Calculations on an O atom (neighbours Ga at 1.84 Å (which has 4 O), Ga at 1.87 Å (4 O), In at 2.18 Å (6 O)) in InGaZnO4 in a low-density amorphous state at 5.53 g/cm³ (quenched, defect-free, sample ID 4, 1 eV broadening applied, energy calibrant: measured ZnO peak) with r²SCAN with a full core hole (remark: not checked against measurements; a learned potential made the glass) yield a X-ray absorption cross-section σ at O K-edge peak 1 of 3 of 1.00 Mb, a maximum cross-section σ_max of O K-edge absorption peak 2 of 3 of 1.19 Mb and an O K-edge XANES intensity at the top of peak 3 of 3 (as a cross section) of 0.41 Mb.